Q: What does PET-OMAD-S (machine-learned potential) give for InSbS2 in R-3m?
A: The shear modulus (VRH average) is 17.27 GPa, the Young's modulus E in the Hill approximation is 46.52 GPa, the elastic modulus C<sub>11</sub> is 78.75 GPa, the elastic modulus C<sub>12</sub> is 31.76 GPa, the elastic modulus C<sub>13</sub> is 45.39 GPa and the elastic modulus C<sub>33</sub> is 55.53 GPa.

Task: estimate the PBE+D3 result for stannite Cu<sub>2</sub>GeTe<sub>4</sub>Zn.
Answer: shear modulus (VRH average) 21.92 GPa, Young's modulus E in the Hill approximation 58.85 GPa, elastic modulus C<sub>11</sub> 81.56 GPa, elastic modulus C<sub>12</sub> 53.26 GPa, elastic modulus C<sub>13</sub> 52.49 GPa and elastic modulus C<sub>33</sub> 80.10 GPa

Task: estimate the MACE-MPA-0+D3(BJ) (machine-learned potential) result for AgCs<sub>3</sub>O in P6<sub>3</sub>/mmc.
Answer: shear modulus (VRH average) 9.10 GPa, Young's modulus E in the Hill approximation 21.79 GPa, elastic modulus C<sub>11</sub> 22.98 GPa, elastic modulus C<sub>12</sub> 6.73 GPa, elastic modulus C<sub>13</sub> 4.00 GPa and elastic modulus C<sub>33</sub> 33.35 GPa

Q: What does PET-OMAD-S (machine-learned potential) give for AlN<sub>4</sub>Sc<sub>2</sub>Y in P4/mmm?
A: The shear modulus (VRH average) is 142.9 GPa, the Young's modulus E in the Hill approximation is 340.6 GPa, the elastic modulus C<sub>11</sub> is 384.0 GPa, the elastic modulus C<sub>12</sub> is 62.16 GPa, the elastic modulus C<sub>13</sub> is 92.80 GPa and the elastic modulus C<sub>33</sub> is 397.7 GPa.

Q: What does PET-OMAD-S+D3(BJ) (machine-learned potential) give for Al4Te2SeS in Cm?
A: The shear modulus (VRH average) is 17.89 GPa, the Young's modulus E in the Hill approximation is 45.67 GPa and the Poisson's ratio (Hill) is 0.276.

Task: estimate the GGA-PBEsol result for Al<sub>3</sub>As<sub>5</sub>Ga<sub>3</sub>Sb in P3m1.
Answer: shear modulus (VRH average) 37.43 GPa, Young's modulus E in the Hill approximation 94.49 GPa, elastic modulus C<sub>11</sub> 122.2 GPa, elastic modulus C<sub>12</sub> 43.84 GPa, elastic modulus C<sub>13</sub> 33.08 GPa and elastic modulus C<sub>33</sub> 131.9 GPa

Q: What does PET-OMat-S (machine-learned potential) give for CoPtW<sub>6</sub> in Pm-3?
A: The shear modulus (VRH average) is 96.47 GPa, the Young's modulus E in the Hill approximation is 259.9 GPa, the elastic modulus C<sub>11</sub> is 506.2 GPa, the elastic modulus C<sub>12</sub> is 170.9 GPa and the elastic modulus C<sub>44</sub> is 65.48 GPa.

Q: What does SevenNet-l3i5 (machine-learned potential) give for CSeTiZn in R3m (in the ZnTiCS lattice)?
A: The shear modulus (VRH average) is 7.60 GPa, the Young's modulus E in the Hill approximation is 21.89 GPa, the elastic modulus C<sub>11</sub> is 69.73 GPa, the elastic modulus C<sub>12</sub> is 52.06 GPa, the elastic modulus C<sub>13</sub> is 51.61 GPa and the elastic modulus C<sub>33</sub> is 119.0 GPa.

In experiments on NbB2 (P6/mmm), the Young's modulus is 630 GPa.
Task: estimate the PET-MAD-S 1.6 (machine-learned potential) result for AlB2-type NbB2 in P6/mmm.
Answer: shear modulus (VRH average) 161.5 GPa, Young's modulus E in the Hill approximation 381.0 GPa, elastic modulus C<sub>11</sub> 430.4 GPa, elastic modulus C<sub>12</sub> 72.87 GPa, elastic modulus C<sub>13</sub> 127.6 GPa and elastic modulus C<sub>33</sub> 282.4 GPa

Q: What does SevenNet-l3i5 (machine-learned potential) give for CdCu<sub>2</sub>O<sub>4</sub>Si in P-3m1?
A: The shear modulus (VRH average) is 18.08 GPa, the Young's modulus E in the Hill approximation is 51.83 GPa, the elastic modulus C<sub>11</sub> is 137.7 GPa, the elastic modulus C<sub>12</sub> is 94.64 GPa, the elastic modulus C<sub>13</sub> is 121.3 GPa and the elastic modulus C<sub>33</sub> is 337.6 GPa.

Task: estimate the revPBE result for VFe2Al in Fm-3m.
Answer: shear modulus (VRH average) 134.7 GPa, Young's modulus E in the Hill approximation 332.7 GPa, elastic modulus C<sub>11</sub> 387.5 GPa, elastic modulus C<sub>12</sub> 120.4 GPa, elastic modulus C<sub>44</sub> 135.4 GPa and Poisson's ratio (Hill) 0.235

Task: estimate the GGA-PBE result for GaN<sub>3</sub>ScY in P3m1.
Answer: shear modulus (VRH average) 62.18 GPa, Young's modulus E in the Hill approximation 167.2 GPa, elastic modulus C<sub>11</sub> 321.2 GPa, elastic modulus C<sub>12</sub> 131.5 GPa and elastic modulus C<sub>13</sub> 86.75 GPa

Task: estimate the PET-OMat-S (machine-learned potential) result for CoNiSi<sub>3</sub>V in R3m.
Answer: shear modulus (VRH average) 68.92 GPa, Young's modulus E in the Hill approximation 180.8 GPa, elastic modulus C<sub>11</sub> 258.1 GPa, elastic modulus C<sub>12</sub> 110.8 GPa, elastic modulus C<sub>13</sub> 111.6 GPa and elastic modulus C<sub>33</sub> 258.9 GPa

Task: estimate the PET-MAD-S 1.6 (machine-learned potential) result for Al<sub>3</sub>As<sub>2</sub>P in P3m1.
Answer: shear modulus (VRH average) 41.79 GPa, Young's modulus E in the Hill approximation 104.9 GPa, elastic modulus C<sub>11</sub> 135.4 GPa, elastic modulus C<sub>12</sub> 43.56 GPa, elastic modulus C<sub>13</sub> 34.68 GPa and elastic modulus C<sub>33</sub> 145.0 GPa

Task: estimate the GGA-PBE result for GeTi in F-43m (in the SnGe lattice).
Answer: shear modulus (VRH average) 6.28 GPa, Young's modulus E in the Hill approximation 17.49 GPa, elastic modulus C<sub>11</sub> 33.66 GPa, elastic modulus C<sub>12</sub> 23.86 GPa and elastic modulus C<sub>44</sub> 7.41 GPa

Task: estimate the SevenNet-l3i5 (machine-learned potential) result for Ca<sub>5</sub>OSe<sub>4</sub> in I4/mmm.
Answer: shear modulus (VRH average) 28.91 GPa, Young's modulus E in the Hill approximation 72.33 GPa, elastic modulus C<sub>11</sub> 85.58 GPa, elastic modulus C<sub>12</sub> 36.39 GPa, elastic modulus C<sub>13</sub> 23.74 GPa and elastic modulus C<sub>33</sub> 97.07 GPa